With DFT-r2SCAN, we obtain for an In atom (neighbours O at 2.15, 2.18, 2.24 and 2.25 Å; H at 1.74 Å; nearest metal In at 3.18 Å; 1.74 Å from the defect) at two interstitial H from a split H2 (charge 0; as one H on metal and a hydroxyl; the metals nearest to either H are In at 1.7 Å, In at 2.7 Å, In at 2.8 Å, In at 2.9 Å and In at 3.2 Å) in amorphous In2O3 (remark: not checked against measurements; a learned potential made the glass; includes a lasting rearrangement of the glass; with the core hole its sign may differ) an initial-state indium 1s core-electron binding energy minus its mean value in the film without defects of 0.33 eV and an initial-state ΔBE(In 1s) vs. the same atom without the defect of 0.01 eV. Calculations on an In atom (bonded to 5 O; 3.48 Å from the defect) at an O vacancy (charge +2; the missing O was bonded to 4 In; nearest metals In at 2.3 Å, In at 2.5 Å, In at 2.6 Å, Zn at 3.2 Å and In at 3.4 Å) in amorphous 4:2:3 indium-gallium-zinc oxide with DFT-r2SCAN (remark: not checked against measurements; a learned potential made the glass; without the cell's charged background, about 0.2 eV higher per unit of positive charge; with the core hole its sign may differ) yield an initial-state indium 1s core-electron binding energy minus its mean value in the film without defects of 0.41 eV and an initial-state ΔBE(In 1s) vs. the same atom without the defect of 0.23 eV. Calculations on an In atom (bonded to 5 O and 1 H; to 6 O without the defect; 2.00 Å from the defect) at interstitial H (charge -1; as H on metal; nearest metals In at 2.0 Å, In at 2.0 Å, Ga at 3.0 Å, Ga at 3.2 Å and In at 3.5 Å) in amorphous In-Ga oxide (In:Ga = 2:1) with DFT-r2SCAN (remark: not checked against measurements; a learned potential made the glass; usually not the lowest form at this charge; includes a lasting rearrangement of the glass; without the cell's charged background, about 0.2 eV higher per unit of positive charge; with the core hole its sign may differ) yield an initial-state indium 1s core-electron binding energy minus its mean value in the film without defects of 0.00 eV and an initial-state ΔBE(In 1s) vs. the same atom without the defect of 0.14 eV. With DFT-r2SCAN, we obtain for an In atom (bonded to 5 O and 1 H; to 6 O without the defect; 2.10 Å from the defect) at an O vacancy holding two H (charge 0; as two H on metals; the missing O was bonded to 1 In and 3 Zn; nearest metals Zn at 1.9 Å, Zn at 2.0 Å, In at 2.1 Å, Zn at 2.7 Å and Zn at 2.9 Å) in In-Zn-O in the amorphous phase (In:Zn at. ratio 1:2) (remark: not checked against measurements; a learned potential made the glass; with the core hole its sign may differ) an initial-state indium 1s core-electron binding energy minus its mean value in the film without defects of 0.76 eV and an initial-state ΔBE(In 1s) vs. the same atom without the defect of 0.39 eV. With DFT-r2SCAN, we obtain for an In atom (neighbours O at 2.00, 2.05, 2.09 and 2.13 Å; nearest metal Zn at 3.16 Å; 3.96 Å from the defect) at interstitial H (charge +1; as a hydroxyl; nearest metals In at 2.6 Å, In at 2.7 Å, In at 2.8 Å, In at 2.9 Å and In at 3.1 Å) in In-Zn-O in the amorphous phase (In:Zn at. ratio 5:1) (remark: not checked against measurements; a learned potential made the glass; without the cell's charged background, about 0.2 eV higher per unit of positive charge; with the core hole its sign may differ) an initial-state indium 1s core-electron binding energy minus its mean value in the film without defects of 0.12 eV and an initial-state ΔBE(In 1s) vs. the same atom without the defect of 0.34 eV. With DFT-r2SCAN, we obtain for an In atom (bonded to 5 O; to 6 O without the defect; 2.77 Å from the defect) at an O vacancy (charge +2; the missing O was bonded to 2 In, 1 Ga and 1 Zn; nearest metals In at 2.3 Å, Zn at 2.5 Å, Ga at 2.8 Å, In at 2.8 Å and Ga at 3.0 Å) in amorphous 1:1:2 indium-gallium-zinc oxide (remark: not checked against measurements; a learned potential made the glass; without the cell's charged background, about 0.2 eV higher per unit of positive charge; with the core hole its sign may differ) an initial-state indium 1s core-electron binding energy minus its mean value in the film without defects of 0.09 eV and an initial-state ΔBE(In 1s) vs. the same atom without the defect of 0.17 eV. Calculations on an In atom (bonded to 6 O; 2.93 Å from the defect) at an O vacancy holding two H (charge 0; as two H on metals; the missing O was bonded to 2 In and 1 Ga; nearest metals In at 1.8 Å, Ga at 2.0 Å, In at 2.9 Å, Zn at 3.1 Å and In at 3.3 Å) in amorphous In-Ga-Zn oxide (In:Ga:Zn = 3:1:1) with DFT-r2SCAN (remark: not checked against measurements; a learned potential made the glass; includes a lasting rearrangement of the glass; with the core hole its sign may differ) yield an initial-state indium 1s core-electron binding energy minus its mean value in the film without defects of 0.65 eV and an initial-state ΔBE(In 1s) vs. the same atom without the defect of 0.34 eV. With DFT-r2SCAN, we obtain for an In atom (bonded to 6 O; 3.70 Å from the defect) at interstitial H (charge -1; as a hydroxyl; nearest metals Zn at 2.5 Å, Zn at 2.7 Å, In at 2.7 Å, In at 3.0 Å and In at 3.0 Å) in In-Zn-O in the amorphous phase (In:Zn at. ratio 2:1) (remark: not checked against measurements; a learned potential made the glass; the structure isn't a minimum in HSE06; it may ionize in a larger cell; metals trap two of the electrons, and in HSE06 such forms are almost never as stable as charge +1; includes a lasting rearrangement of the glass; without the cell's charged background, about 0.2 eV higher per unit of positive charge; with the core hole its sign may differ) an initial-state indium 1s core-electron binding energy minus its mean value in the film without defects of -0.18 eV and an initial-state ΔBE(In 1s) vs. the same atom without the defect of 0.01 eV. Calculations on an In atom (bonded to 6 O; 3.00 Å from the defect) at an O vacancy holding one H (charge -1; as H on metal; the missing O was bonded to 1 In and 2 Ga; nearest metals Ga at 1.6 Å, Ga at 1.6 Å, In at 2.3 Å, In at 3.4 Å and Ga at 3.6 Å) in In-Ga-O in the amorphous phase (In:Ga at. ratio 1:1) with DFT-r2SCAN (remark: not checked against measurements; a learned potential made the glass; metals trap two of the electrons, and in HSE06 such forms are almost never as stable as charge +1; without the cell's charged background, about 0.2 eV higher per unit of positive charge; with the core hole its sign may differ) yield an initial-state indium 1s core-electron binding energy minus its mean value in the film without defects of -0.38 eV and an initial-state ΔBE(In 1s) vs. the same atom without the defect of -0.07 eV. Calculations on an In atom (with a share of the trapped electrons; neighbours O at 2.07 and 2.07 Å; nearest metal Zn at 2.67 Å; 3.11 Å from the defect) at interstitial H (charge -1; as a hydroxyl; nearest metals Ga at 2.3 Å, In at 2.7 Å, Zn at 2.7 Å, In at 2.9 Å and In at 3.0 Å) in amorphous 2:1:3 indium-gallium-zinc oxide with DFT-r2SCAN (remark: not checked against measurements; a learned potential made the glass; the structure isn't a minimum in HSE06; it may ionize in a larger cell; metals trap two of the electrons, and in HSE06 such forms are almost never as stable as charge +1; without the cell's charged background, about 0.2 eV higher per unit of positive charge; with the core hole its sign may differ) yield an initial-state indium 1s core-electron binding energy minus its mean value in the film without defects of 0.26 eV and an initial-state ΔBE(In 1s) vs. the same atom without the defect of 0.14 eV. Calculations on an In atom (bonded to 5 O; to 6 O without the defect; 3.08 Å from the defect) at interstitial H (charge -1; as H on metal; nearest metals Zn at 1.6 Å, Ga at 1.8 Å, In at 2.8 Å, In at 3.1 Å and In at 3.3 Å) in amorphous 2:1:2 indium-gallium-zinc oxide with DFT-r2SCAN (remark: not checked against measurements; a learned potential made the glass; usually not the lowest form at this charge; without the cell's charged background, about 0.2 eV higher per unit of positive charge; with the core hole its sign may differ) yield an initial-state indium 1s core-electron binding energy minus its mean value in the film without defects of -0.23 eV and an initial-state ΔBE(In 1s) vs. the same atom without the defect of 0.04 eV. Calculations on an In atom (bonded to 6 O; 3.47 Å from the defect) at an O vacancy holding one H (charge -1; as H on metal; the missing O was bonded to 1 In and 3 Ga; nearest metals Ga at 1.4 Å, Ga at 2.0 Å, Ga at 2.3 Å, In at 3.1 Å and Ga at 3.3 Å) in In-Ga-O in the amorphous phase (In:Ga at. ratio 1:2) with DFT-r2SCAN (remark: not checked against measurements; a learned potential made the glass; metals trap two of the electrons, and in HSE06 such forms are almost never as stable as charge +1; without the cell's charged background, about 0.2 eV higher per unit of positive charge; with the core hole its sign may differ) yield an initial-state indium 1s core-electron binding energy minus its mean value in the film without defects of -0.03 eV and an initial-state ΔBE(In 1s) vs. the same atom without the defect of 0.20 eV. With DFT-r2SCAN, we obtain for an In atom (bonded to 6 O; 3.42 Å from the defect) at an O vacancy holding two H (charge 0; as two H on metals; the missing O was bonded to 3 In and 1 Ga; nearest metals Ga at 2.1 Å, In at 2.2 Å, In at 2.2 Å, In at 2.3 Å and In at 3.6 Å) in amorphous In-Ga oxide (In:Ga = 3:1) (remark: not checked against measurements; a learned potential made the glass; with the core hole its sign may differ) an initial-state indium 1s core-electron binding energy minus its mean value in the film without defects of 0.10 eV and an initial-state ΔBE(In 1s) vs. the same atom without the defect of 0.07 eV. With DFT-r2SCAN, we obtain for an In atom (bonded to 5 O; to 6 O without the defect; 2.60 Å from the defect) at interstitial H (charge -1; as a hydroxyl; nearest metals Zn at 2.4 Å, Ga at 2.5 Å, In at 2.6 Å, Zn at 2.7 Å and Zn at 2.7 Å) in amorphous 1:4:1 indium-gallium-zinc oxide (remark: not checked against measurements; a learned potential made the glass; it may ionize in a larger cell; metals trap two of the electrons, and in HSE06 such forms are almost never as stable as charge +1; without the cell's charged background, about 0.2 eV higher per unit of positive charge; with the core hole its sign may differ) an initial-state indium 1s core-electron binding energy minus its mean value in the film without defects of -0.16 eV and an initial-state ΔBE(In 1s) vs. the same atom without the defect of -0.44 eV. Calculations on an In atom (bonded to 6 O; 3.63 Å from the defect) at an O vacancy holding one H (charge +1; as H on metal; the missing O was bonded to 1 In and 2 Ga; nearest metals Ga at 1.7 Å, Ga at 1.8 Å, In at 2.6 Å, Ga at 3.3 Å and In at 3.7 Å) in In-Ga-O in the amorphous phase (In:Ga at. ratio 1:5) with DFT-r2SCAN (remark: not checked against measurements; a learned potential made the glass; without the cell's charged background, about 0.2 eV higher per unit of positive charge; with the core hole its sign may differ) yield an initial-state indium 1s core-electron binding energy minus its mean value in the film without defects of -0.31 eV and an initial-state ΔBE(In 1s) vs. the same atom without the defect of 0.00 eV. With DFT-r2SCAN, we obtain for an In atom (bonded to 6 O; 3.84 Å from the defect) at an O vacancy (charge 0; the missing O was bonded to 3 In and 1 Zn; nearest metals Zn at 1.7 Å, In at 2.0 Å, In at 2.2 Å, In at 2.8 Å and Zn at 3.0 Å) in amorphous In-Ga-Zn oxide (In:Ga:Zn = 5:1:3) (remark: not checked against measurements; a learned potential made the glass; it may ionize in a larger cell; with the core hole its sign may differ) an initial-state indium 1s core-electron binding energy minus its mean value in the film without defects of -0.11 eV and an initial-state ΔBE(In 1s) vs. the same atom without the defect of -0.07 eV. With DFT-r2SCAN, we obtain for an In atom (bonded to 5 O; 3.31 Å from the defect) at an O vacancy holding one H (charge +1; as H on metal; the missing O was bonded to 1 In and 3 Zn; nearest metals In at 1.8 Å, Zn at 2.1 Å, Zn at 2.2 Å, Zn at 2.2 Å and In at 3.3 Å) in In-Zn-O in the amorphous phase (In:Zn at. ratio 1:3) (remark: not checked against measurements; a learned potential made the glass; without the cell's charged background, about 0.2 eV higher per unit of positive charge; with the core hole its sign may differ) an initial-state indium 1s core-electron binding energy minus its mean value in the film without defects of 0.26 eV and an initial-state ΔBE(In 1s) vs. the same atom without the defect of 0.11 eV. With DFT-r2SCAN, we obtain for an In atom (bonded to 6 O; to 7 O without the defect; 3.69 Å from the defect) at interstitial H (charge -1; as a hydroxyl; nearest metals Zn at 2.6 Å, In at 2.8 Å, Ga at 2.8 Å, In at 2.8 Å and Zn at 2.9 Å) in amorphous In-Ga-Zn oxide (In:Ga:Zn = 3:1:2) (remark: not checked against measurements; a learned potential made the glass; it may ionize in a larger cell; metals trap two of the electrons, and in HSE06 such forms are almost never as stable as charge +1; without the cell's charged background, about 0.2 eV higher per unit of positive charge; with the core hole its sign may differ) an initial-state indium 1s core-electron binding energy minus its mean value in the film without defects of 0.26 eV and an initial-state ΔBE(In 1s) vs. the same atom without the defect of 0.14 eV. With DFT-r2SCAN, we obtain for an In atom (bonded to 5 O; to 6 O without the defect; 3.47 Å from the defect) at interstitial H (charge +1; as a hydroxyl; nearest metals Ga at 2.4 Å, In at 2.6 Å, Zn at 2.9 Å, In at 3.1 Å and In at 3.2 Å) in amorphous 5:1:6 indium-gallium-zinc oxide (remark: not checked against measurements; a learned potential made the glass; without the cell's charged background, about 0.2 eV higher per unit of positive charge; with the core hole its sign may differ) an initial-state indium 1s core-electron binding energy minus its mean value in the film without defects of -0.04 eV and an initial-state ΔBE(In 1s) vs. the same atom without the defect of -0.19 eV. Calculations on an In atom (with a share of the trapped electrons; neighbours O at 2.07, 2.12, 2.17, 2.22 and 2.46 Å; nearest metal In at 2.82 Å; 2.6 Å from the defect) at an O vacancy (charge 0; the missing O was bonded to 2 In, 1 Ga and 1 Zn; nearest metals Ga at 2.2 Å, Zn at 2.2 Å, In at 2.3 Å, In at 2.6 Å and In at 3.0 Å) in amorphous In-Ga-Zn oxide (In:Ga:Zn = 2:1:1) with DFT-r2SCAN (remark: not checked against measurements; a learned potential made the glass; includes a lasting rearrangement of the glass; with the core hole its sign may differ) yield an initial-state indium 1s core-electron binding energy minus its mean value in the film without defects of 0.08 eV and an initial-state ΔBE(In 1s) vs. the same atom without the defect of 0.28 eV.